Calculated properties

BaIrO₂ (#63) was studied in r²SCAN+D3(BJ), where its volume per atom equals 17.0 Å³/atom.